DFT results

## perovskite KTaO3:Na (2 Na_K per 8 f.u.), disorder modeled by one quasirandom supercell at zero stress
HSE06 on r²SCAN+rVV10 geometries results
remark: not checked against measurements
excess energy over a mechanical mixture of 0.75 perovskite KTaO3 and 0.25 perovskite NaTaO3: 17.5 meV per formula unit